First-principles data

Crystal & Symmetry & System & Method & Remark & Result & observed \\
\hline
Mg2HfTaN4 & P2/m & - & MS-PBEl & - & computed energy band gap 0.00 eV & - \\
ZnLaRu2Ge2 & P4mm & - & PET-OMat-S (machine-learned potential) & - & minimum optical phonon frequency ω_min at the Γ point (imaginary modes negative) 84.12 cm^-1 & - \\
rhombohedral Cd₃Se₇Zn₄ & R3 & - & Stillinger-Weber (force field) & - & K_0 61 GPa & - \\
Nowotny–Juza LiPZn & - & - & HSE06 & - & computed energy band gap 1.94 eV & band gap 2.04 eV (direct) \\
PdCuAl2 & Fm-3m & - & r2SCAN & - & unit cell dimension a 6.014 Å; density ρ 6.839 g/cm3; nearest-neighbor distance averaged over all atoms 2.604 Å & - \\
monoclinic AsAu₂O₈P & C2 & +1.2% [010] uniaxial strain & r2SCAN & - & average volume per atom 14.8 Å3/atom & - \\
hexagonal C₂MgPTi₄ & P-6m2 & - & r2SCAN & - & E_f -0.85 eV per atom & - \\
tetragonal HgMg₂Te₄Zn & P-4m2 & - & BEEF-vdW & - & single-crystal elastic constant C13 28.00 GPa; single-crystal elastic constant C33 45.41 GPa; single-crystal elastic constant C44 18.65 GPa; ν_VRH 0.320; polycrystalline longitudinal sound velocity 3.250 km s⁻¹; shear sound speed (polycrystalline) 1.674 km s⁻¹ & - \\
monoclinic CsK₂Rb₃Te₄Tl₂ & Pm & - & r2SCAN & without LO-TO splitting & top zone-centre optical mode 122 cm^-1 & - \\
Au4Ag2ZnCd & I4/mmm & - & RPA@r²SCAN & doubtful: the cell and its end members may not have kept one structure & mixing energy relative to Au₂AgZn and Au₂AgCd in the P4/mmm structure 28.02 meV atom⁻¹ & - \\
orthorhombic CuP₃Si₂ & Imm2 & - & PET-OMat-S+D3(BJ) (machine-learned potential) & - & E_f -0.21 eV per atom & - \\
tetragonal GaGeNi & P4/nmm & - & PBEsol+DMFT & - & computed energy band gap 0.00 eV & - \\
orthorhombic FSY & Pnma & under biaxial strain of -2% in the (001) plane & r2SCAN & - & energy difference ΔE with respect to the unstrained lattice 6.162 meV atom⁻¹; mean in-plane stress σ_∥ (positive = tensile) -2.502 GPa & - \\
tetragonal In₂LaMgZn & I4mm & - & vdW-DF3-opt1 & - & E_f -0.35 eV per atom & - \\
cubic CoFeSiTi & F-43m & - & LAK & - & average DOS within approximately ±0.2 eV of the Fermi level 0.404 states/eV per atom; average band velocity magnitude at E_F 2.905 10⁵ m/s; spin polarisation of the electronic states near the Fermi level 96.99 %; maximum local spin moment 0.873 Bohr magnetons & - \\
cubic Ba₃GeO₅ & P-43m & - & BLYP & doubtful & harmonic average of the effective mass of holes over crystal directions 1.149 m₀ & - \\